First-principles data

When half-Heusler LuNiBi (F-43m) (-1.5% biaxial strain in the (001) plane) is calculated with PBEsol (remark: without LO-TO splitting), the highest optical phonon frequency at Γ is 193 1/cm.
When SrSbBr (Fdd2) is calculated with AM05 (remark: doubtful: the gap is so narrow that the bands may be crossed or inverted), the computed electronic band gap is 0.03 eV.
When AlBN₂ (No. 164) is calculated with PBE+D3(BJ), the V/N is 12.2 Å³ per atom.
When α-Si₃N₄ (No. 159) ((112̄0) plane strained biaxially by -0.5%) is calculated with GFN1-xTB (tight binding), the E(ε) − E(0) is 0.591 meV per atom and the average of the two in-plane principal stresses (tension taken as positive) is -1.710 GPa.
When Ru₂NiCu (No. 160) (fixed Co₂NiCu cell) is calculated with LDA, the density of states within about 0.2 eV of the Fermi energy is 0.953 states/eV per atom and the Fermi velocity averaged over the Fermi surface is 3.739 10⁵ m/s.
We ran PBEsol on Ge3Si5 (Cmm2) and found that its V/N is 21.1 Å³ per atom.
We ran PBEsol on SnZnSSe (No. 160) (remark: without LO-TO splitting) and found that its highest optical phonon frequency at Γ is 318 1/cm.
When B₄N₃P (No. 8) ((001) plane strained biaxially by -1.5%) is calculated with HSE06@PBE, the computed minimum direct band gap is 2.674 eV.